Calculated properties

When AgCu₆Ga (space group Amm2) is calculated with DFT (PBEsol), the lattice constant a is 4.235 Å, the cell length b is 5.209 Å, the unit cell dimension c is 8.997 Å, the ρ_calc is 9.352 g/cm^3, the average nearest-neighbour interatomic distance is 2.557 Å and the average bond length from Ag to its 12 closest atoms is 2.613 Å.
We ran DFT (PBEsol) on a neutral Co-site vacancy (VCo) (site 2 of 2) in MnCo₃Al₄ (space group P4/mmm) (32-atom cell, from the pure elements) and found that its E_f is 1.33 eV.
When InAlAsSb(100) (space group Pmn2₁) (10.8 Å film) is calculated with r2SCAN meta-GGA, the surface energy per unit area is 0.54 J/m².
When Se replacing C (SeC) (site 2 of 2) in Hf₈C₃N₂ (space group C2/m) (1 in 6) is calculated with HSE06 hybrid DFT, the near-Fermi-level density of states (DOS, window half-width ≈ 0.4 eV) is 0.364 states/eV per atom.
When Th₂Al₂C₃(010) (space group Pnnm) (17.3 Å film) is calculated with DFT (PBEsol), the surface energy per unit area is 2.19 J/m².
We ran DFT-LDA on the (100) surface of AlAsO4 (space group Cmmm) (6.0 Å film) (remark: doubtful: it includes the strain energy of another functional's geometry) and found that its surface energy per unit area is 2.34 J/m².
When a sheet of HgB₂C₈N₈ (space group P3̄m1) (1 layer) is calculated with r2SCAN+D3(BJ)+SOC, the electron affinity is 4.66 eV.
When In₃Al₂P₅(010) (space group Cm) (8.1 Å film) is calculated with r2SCAN meta-GGA, the surface energy per unit area is 0.81 J/m².
When Ta₄W₃ (space group Cm) is calculated with PET-OMAD-S (machine-learned potential), the heat of formation is -0.06 eV per atom.
When Sc4PdPt17Bi2 (space group I4mm) is calculated with optB86b-vdW, the near-Fermi-level density of states (DOS, window half-width ≈ 0.4 eV) is 0.524 states/eV per atom.
We ran HSE06 hybrid DFT on Na₃Sr₃As₂Sb (space group P6̄2m) and found that its volume per atom is 28.5 Å3/atom.
When the (100) surface of MgHg2SSe2 (space group Cmc21) (12.7 Å film) is calculated with DFT-LDA, the VBM depth below vacuum is 5.94 eV.
When Hf₄InC₂As (space group P6̄m2) is calculated with SCAN+rVV10, the near-Fermi-level density of states (DOS, window half-width ≈ 0.4 eV) is 0.364 states/eV per atom.
We ran PET-MAD-S 1.6 (machine-learned potential) on Sb substituting for Se in Zn4S3Se (space group P63mc) (1 in 6) and found that its energy of substitution is 2.74 eV.
When AsSeCl (space group P3m1) is calculated with r2SCAN+D3(BJ), the conduction-band effective mass is 0.30 mₑ.
We ran HSE06 hybrid DFT on a (100) film of Ca2Pd2Bi (about 8 Å thick (on the ordered crystal's own axes)) and found that its calculated bandgap energy is 0.00 eV.